With PBEsol+DMFT, we obtain for MnCd3O4 in Pmmm a largest lasting moment of a d shell in the paramagnet of 4.858 μB and a largest instantaneous moment of a d shell of 4.872 μB.

Calculations on Ti4HfC4 in I4/m with PBEsol+DMFT yield a largest lasting moment of a d shell in the paramagnet of 0.045 μB, a largest instantaneous moment of a d shell of 1.509 μB and a mass enhancement of the quasiparticles of 1.070.

Calculations on LaFe2 in Fd-3m, no. 227 with PBEsol+DMFT yield a largest lasting moment of a d shell in the paramagnet of 1.440 μB, a largest instantaneous moment of a d shell of 2.210 μB and a mass enhancement of the quasiparticles of 3.055.

Calculations on La6MnZnN2 in I4/mmm, no. 139 with PBEsol+DMFT yield a largest lasting moment of a d shell in the paramagnet of 3.687 μB and a largest instantaneous moment of a d shell of 3.790 μB.

With PBEsol+DMFT, we obtain for δ′-Ti2N in I41/amd a largest lasting moment of a d shell in the paramagnet of 0.101 μB, a largest instantaneous moment of a d shell of 1.557 μB and a mass enhancement of the quasiparticles of 1.203.

With PBEsol+DMFT, we obtain for HfZrMn4 in F-43m, no. 216 (-0.5% uniaxial strain along [110]) a largest lasting moment of a d shell in the paramagnet of 0.845 μB, a largest instantaneous moment of a d shell of 2.186 μB and a mass enhancement of the quasiparticles of 1.857.

Calculations on Co2Sn3 in P-3m1, no. 164 (on the lattice of Co2In3) with PBEsol+DMFT yield a largest lasting moment of a d shell in the paramagnet of 0.122 μB, a largest instantaneous moment of a d shell of 1.350 μB and a mass enhancement of the quasiparticles of 1.336.

With PBEsol+DMFT, we obtain for RhCd2 in P4/mmm, no. 123 a largest lasting moment of a d shell in the paramagnet of 0.054 μB, a largest instantaneous moment of a d shell of 1.008 μB and a mass enhancement of the quasiparticles of 1.093.